Simulation summary

r²SCAN run on tetragonal MoSi₂ in I4/mmm, brittle cleavage along a (001) sheet of As solutes occupying Si lattice sites, C11b structure, 2.44 As per nm² or 1 per 4 primitive cells of the plane, charge-neutral cell, cleaved between atomic planes 1.33 Å apart, Si-terminated on both sides finished: unrelaxed E_sep (opening δ = 2.2 Å) = 4.095 J/m^2, ideal work of separation (rigid, fully separated) = 4.408 J/m^2
r²SCAN run on cubic Rh in Fm3̄m, brittle cleavage along a (111) sheet of Nb solutes occupying Rh lattice sites, niobium sheet concentration 4.0/nm², equivalent to 1 in every 4 primitive planar cells, neutral supercell, split at an interlayer distance of 2.19 Å (remark: r2SCAN probably overstates the clean faces' magnetism) finished: unrelaxed E_sep (opening δ = 0.25 Å) = 0.442 J/m^2, unrelaxed E_sep (opening δ = 0.45 Å) = 1.104 J/m^2, unrelaxed E_sep (opening δ = 0.49 Å) = 1.245 J/m^2, unrelaxed E_sep (opening δ = 0.65 Å) = 1.800 J/m^2, unrelaxed E_sep (opening δ = 0.9 Å) = 2.580 J/m^2, unrelaxed E_sep (opening δ = 1.4 Å) = 3.690 J/m^2
r²SCAN run on cubic Si in Fd3̄m, brittle cleavage along a (111) sheet of P solutes occupying Si lattice sites, phosphorus sheet concentration 3.9/nm², equivalent to 1 in every 2 primitive planar cells, neutral supercell, split at an interlayer distance of 2.36 Å finished: unrelaxed E_sep (opening δ = 2.2 Å) = 2.099 J/m^2, ideal work of separation (rigid, fully separated) = 2.204 J/m^2
r²SCAN run on cubic ZnTe in F4̄3m, (110) cleavage, cleaved between atomic layers 2.16 Å apart, each surface terminated by both Zn and Te finished: unrelaxed E_sep (opening δ = 1.4 Å) = 0.935 J/m^2, unrelaxed E_sep (opening δ = 1.9 Å) = 1.106 J/m^2, unrelaxed E_sep (opening δ = 2.6 Å) = 1.215 J/m^2, unrelaxed E_sep (opening δ = 3.6 Å) = 1.262 J/m^2, ideal work of separation (rigid, fully separated) = 1.279 J/m^2
r²SCAN run on Hf in P63/mmc, cleavage on the (0001) plane, cut between atomic planes 2.52 Å apart (remark: r2SCAN probably overstates the clean faces' magnetism) finished: unrelaxed E_sep (opening δ = 1.4 Å) = 2.387 J/m^2, unrelaxed E_sep (opening δ = 1.9 Å) = 3.109 J/m^2, unrelaxed E_sep (opening δ = 2.6 Å) = 3.663 J/m^2, unrelaxed E_sep (opening δ = 3.6 Å) = 3.974 J/m^2, ideal work of separation (rigid, fully separated) = 4.050 J/m^2
r²SCAN run on cubic CdTe in F4̄3m, (100) cleavage, cleaved between atomic layers 1.64 Å apart, one surface Te-terminated and the other Cd-terminated finished: unrelaxed E_sep (opening δ = 1.05 Å) = 0.906 J/m^2, unrelaxed E_sep (opening δ = 1.4 Å) = 1.325 J/m^2, unrelaxed E_sep (opening δ = 1.9 Å) = 1.776 J/m^2, unrelaxed E_sep (opening δ = 2.6 Å) = 2.070 J/m^2, unrelaxed E_sep (opening δ = 3.6 Å) = 2.202 J/m^2
r²SCAN run on orthorhombic Cu₃Sn in Pmmn, (010) cleavage, D0ₐ (b < c < a), cut across a 2.14 Å interplanar spacing, both faces terminated by Cu and Sn together finished: unrelaxed E_sep (opening δ = 0.15 Å) = 0.083 J/m^2, unrelaxed E_sep (opening δ = 0.3 Å) = 0.275 J/m^2, unrelaxed E_sep (opening δ = 0.45 Å) = 0.516 J/m^2, unrelaxed E_sep (opening δ = 0.53 Å) = 0.652 J/m^2, unrelaxed E_sep (opening δ = 0.6 Å) = 0.771 J/m^2, unrelaxed E_sep (opening δ = 0.8 Å) = 1.093 J/m^2